{"formula": "bare In0.5Ga0.5As(110) surface", "case": "O atom (bonded to Ru, and to As and In of the surface) of intact adsorbed RuO4, coverage 0.69 per nm²", "xc": "r2SCAN ΔSCF on r2SCAN+rVV10 geometries", "remark": "not checked against measurements; the alloy is an ordered stand-in; a bond of the surface opens", "ΔBE_initial(O 1s) vs. O bonded to Ru in RuO4(g) [eV]": -0.97}